| formula | space group | system | theory | volume [Å³ per atom] |
|---|---|---|---|---|
| SnSi11 | P3m1 | - | DFT (PBEsol) | 21.0 |
| Rh2PdAuNi4Ge4 | I4mm | -0.8% biaxial strain in the (001) plane | DFT (PBEsol) | 13.1 |
| RuN2 | Pnnm | +3% uniaxial strain along [001] | hybrid DFT (HSE06) | 9.0 |
| CdZn2S3 | P3m1 | - | PET-OMAD-S (machine-learned potential) | 21.0 |
| TiIrRhPt | Pmmm | - | hybrid DFT (HSE06) | 14.2 |
| Ni3In2Bi | P-6m2 | - | SevenNet-0 (machine-learned potential) | 18.4 |
| PtCu2 | P-62m | - | DFT (r2SCAN) | 13.3 |
| Y2Si3Ge | C2221 | - | DFT (r2SCAN) | 19.8 |